Computed values

PBEsol+DMFT predicts that Cu_Al in NiAl₂O₄ (nickel aluminate) [I4₁/amd] (1-in-8 replacement) has a highest long-lived on-site d-electron moment in the paramagnetic (PM) phase of 1.903 μ_B and a largest equal-time local magnetic moment of any d shell of 1.929 μ_B.

r2SCAN gives a neutral Sc vacancy (next to 5 Al, 7 Fe and 4 Sc) in ScFeAl [Amm2] (36-atom cell) an avg. 1NN radial relaxation around the defect (+ outward, − inward) of -0.029 angstrom and a largest displacement of a host atom of 0.652 angstrom.

HSE06 gives neutral Agᵢ in Ag₁₆Ca₆N [Im-3m] (46-atom cell, chemical potentials of the pure elements) (remark: doubtful: it includes the strain energy of another functional's geometry) a formation enthalpy of 2.23 eV.

LDA gives NiCu₃Se₄ [P-43m] a calculated Eg of 0.00 eV.

HSE06 predicts that a (100)-oriented film of MoW (approx. thickness 8 Å, Ru instead of the outermost Mo) has a calculated Eg of 0.00 eV.

r2SCAN gives CuIr₃Hf₄ [I4/mmm] a unit cell dimension a of 4.635 angstrom and a length of lattice vector c of 12.97 angstrom.

OFR2 gives Zr₃Hf₃C₄N₂ [P-3m1] an electronic density of states near the Fermi level (within about 0.4 eV) of 0.190 states/eV per atom.

HSE06 predicts that the (110) surface of SrAsH [P21/m] (15.8 Å film) has an ionization potential of 3.98 eV.

PBEsol gives Bi₂GaZr₂Hf₄ [Amm2] a bulk elastic modulus of 116 GPa.

r2SCAN+D3(BJ) gives V₇NbB₈ [C2] a calculated Eg of 0.00 eV.

MS1 predicts that Lu_Sc in AlB2-type scandium diboride (1-in-18 replacement) (remark: doubtful: it includes the strain energy of another functional's geometry) has a ΔE_sub of 0.53 eV.

PBEsol gives Cl_S in Cu₂CaGeS₄ [I-42m] (1-in-16 replacement) a calculated widest band gap in the vicinity of the Fermi level of 0.760 eV and a calculated gap between the highest occupied and lowest unoccupied levels of 0.000 eV.

In the lab, undoped Bi2Se3 (tetradymite, R-3m) shows a band gap of 0.27 eV (298 K). HSE06 gives Ir substituting for Bi in rhombohedral Bi2Se3 [R-3m] (1 in 14) a calculated widest band gap in the vicinity of the Fermi level of 0.803 eV and a calculated gap between the highest occupied and lowest unoccupied levels of 0.803 eV.

PBEsol predicts that neutral Vac_Se (site 1 of 2) in Cu₂ScYO₂Se₂ [P4mm] (32-atom cell, chemical potentials of the pure elements) has a formation enthalpy of 2.12 eV.

HSE06 predicts that neutral Oᵢ in Cu₂Au₄Sr₃ [C2/m] (27-atom simulation cell) has an electronic density of states near the Fermi level (within about 0.4 eV) of 0.283 states/eV per atom.

r2SCAN+rVV10 predicts that Rh₄Cr₃ (100) [I4/mmm] (slab thickness = 6.6 Å) (remark: doubtful: the cells may be in different spin or electronic states, so their differences needn't come from the stated change) has an electronic density of states near the Fermi level (within about 0.2 eV) of 1.103 states/eV per atom.

HSE06 predicts that CoIrGe₂ (110) [Fm-3m] (slab thickness = 4.2 Å) has a calculated Eg of 0.00 eV.

r2SCAN gives neutral S_Ag in Ga₂AgNaS₄ [I-4] (32-atom cell, chemical potentials of the pure elements) a formation enthalpy of 2.02 eV.

PBEsol predicts that Mn_Co in CoIr₂ [C2/m] (Mn doping level: 8.33%) has a unit cell dimension a of 9.623 angstrom, a cell length b of 2.680 angstrom, a length of lattice vector c of 6.229 angstrom, an average distance from the dopant site to its 12 nearest neighbors of 2.621 angstrom and a volumetric strain based on volume per atom of 0.041 %.

N12 predicts that Sn_Al in AlCuSTe [I2₁2₁2₁] (1-in-8 replacement) (remark: doubtful: it includes the strain energy of another functional's geometry) has a ΔE_sub of 1.53 eV.

PBEsol gives Co_Ir in Ir (iridium) (Co doping level: 12.5%) (remark: doubtful) an electronic density of states near the Fermi level (within about 0.4 eV) of 1.149 states/eV per atom, a net spin magnetisation per cell of 1.317 μ_B and a highest spin moment of any atom of 0.965 μ_B.

MACE-MPA-0 (machine-learned potential) gives neutral Ge_Sn (site 2 of 2) in Sn₃Ge₂Se₁₀ [P-1] (30-atom cell, chemical potentials of the pure elements) (remark: doubtful: it includes the strain energy of another functional's geometry) a formation enthalpy of 0.62 eV.

PBEsol predicts that Ti_Sc (11-fold site) in RuSc₆P₂ [P31m] (1-in-18 replacement) has a ΔE_sub of 0.55 eV.

PET-OMat-S (machine-learned potential) predicts that Ga19Pb2N9P12 [P1] (far pair) (remark: doubtful: the cells may differ in a second way, such as a distortion that only some of them made, so their differences needn't come from the stated change) has an energy of the pair relative to the two isolated defects of -0.199 eV.

r2SCAN+SOC predicts that Ga₂IrLa₅ [Pbam] has an electronic density of states near the Fermi level (within about 0.4 eV) of 0.973 states/eV per atom.

r2SCAN predicts that Zn₂Rh₃Zr (10-10) [P-3m1] (slab thickness = 7.5 Å) has a surface energy γ of 2.12 J/m^2.

EAM (force field) predicts that Cu₃Ni₂Pt [P-6m2] has a C44 of 39.15 GPa, a Poisson's ratio (Voigt–Reuss–Hill average) of 0.338, a longitudinal sound velocity vl (polycrystalline) of 4.215 km s⁻¹, a vt (polycrystal) of 2.084 km s⁻¹ and a Debye temperature ΘD from the average sound velocity of 304.8 K.

HISS predicts that an atomically thin sheet of ScPS₄ (scandium thiophosphate) [P-1] (2 ML) has an E_vac − E_CBM of 4.12 eV.

sX-LDA predicts that the (001) face of weissbergite (thallium antimony sulfide) (slab thickness = 11.2 Å) has an ionization potential of 5.56 eV.

LDA predicts that Nb₂Zr₂CN [P4mm] has a heat of formation of -0.79 eV atom⁻¹.

mBEEF predicts that Ga₂Rh₃Ca [P6/mmm] has an electronic density of states near the Fermi level (within about 0.4 eV) of 0.542 states/eV per atom.

optPBE-vdW predicts that SnInSe₃ [P-1] has an electronic density of states near the Fermi level (within about 0.2 eV) of 0.263 states/eV per atom.